* NbO2, sheet, +1% biaxial strain in its plane: PBE DOS within ~0.2 eV of EF 0.760 states/eV per atom, strain energy per atom 3.861 meV per atom, average in-plane stress σ2D (+ tensile, − compressive) 2.688 N/m
* Ta-Nb-Co compound TaNbCo6 (space group P-6m2), -1.2% uniaxial strain along [0001]: r2SCAN volume per atom 11.7 Å3/atom